First-principles data

When the TiN/o-Hf0.5Zr0.5O2/TiN stack in short circuit ((001)-oriented Pca2_1 film, Ti-terminated (111) electrodes) (8 cation planes thick, ordered alloy, rock-salt TiN strained to fit the film, abrupt single-domain model, polarization counted from cubic fluorite, with V in place of all the outermost cations and 1/2 O added for each outermost cation at its top interface, polarized toward the top interface) is calculated with HSE06 band edges on the r2SCAN+rVV10 line-up (remark: this method missed its lab check; sensitive to spin), the electron injection barrier at the electrode from which the polarization points away is 1.47 eV, the Φ_n (P pointing toward the interface) is 2.33 eV, the Schottky barrier for holes Φ_Bp (P away from the contact) is 4.32 eV and the p-type Schottky barrier with polarisation pointing towards the interface is 3.46 eV. When a shorted capacitor of wurtzite Al0.67Sc0.33N (0001) between Mo(110) electrodes (8 cation planes thick, ordered alloy with zigzag chains of the rarer cation, bcc Mo strained to fit the film, abrupt single-domain model, with Ta in place of the metal of the electrode's first plane at its top interface, polarized away from the top interface) is calculated with HSE06 band edges on the r2SCAN+rVV10 line-up (remark: this method missed its lab check), the electron injection barrier at the electrode from which the polarization points away is 1.09 eV, the Φ_n (P pointing toward the interface) is 1.81 eV, the Schottky barrier for holes Φ_Bp (P away from the contact) is 3.19 eV and the p-type Schottky barrier with polarisation pointing towards the interface is 2.47 eV. We ran TASK on r2SCAN+rVV10 geometries on a shorted Hf0.5Zr0.5O2-based FeCAP (Pca21 phase, (111) orientation) with Ir(111) electrodes (6 cation planes thick, ordered alloy, fcc Ir strained to fit the film, abrupt single-domain model, polarization counted from cubic fluorite, with 1/2 O removed and 1/2 N added for each outermost cation at its top interface, polarized toward the top interface) (remark: the same calculation in HSE06 missed its lab check) and found that its electron injection barrier at the electrode from which the polarization points away is 2.51 eV, its Φ_n (P pointing toward the interface) is 2.11 eV, its Schottky barrier for holes Φ_Bp (P away from the contact) is 2.80 eV and its p-type Schottky barrier with polarisation pointing towards the interface is 3.20 eV.